Simulation summary

When unstrained Mg2O4Si (forsterite, Pnma) is measured, the static permittivity is 6.5 (ceramic, at 1 MHz). GGA-PBEsol predicts that Mg2O4Si [P-3m1] (+2.4% strain along [1-100], no Poisson relaxation) has an ε_s of 8.8.
r²SCAN+D3(BJ) gives GeMg3O8Zn3 [C2/m] an ε_s of 11.7.
LDA gives SrBiAsO6 [P312] an ε_s of 11.4.
When unstrained CO3Sr (strontianite, Pnma) is measured, the static permittivity is 8.85 (at 167 kHz). GGA-PBEsol predicts that CO3Sr [R3m] (uniaxial strain ε = -1% along [1-100]) has an ε_s of 8.5.